Simulation summary

crystal, system, method, remark, "infrared intensity (per cell, field normal to the surface) [km/mol]"
a-InGaZnO4 (6.9 OH/nm²), "band of the bend of OH bonded to Ga and In (the lower in wavenumber of 2 such; one mode per cell) at the reacting site before the step O-AlCl2* + H2O → O-AlCl(OH)* + HCl (earlier: AlCl3 monomer binds at O-H and loses Cl as HCl), cell covering 1.2 square nanometres", GGA-PBEsol, "not checked against measurements; one small patch, and a learned potential made the glass", 4.4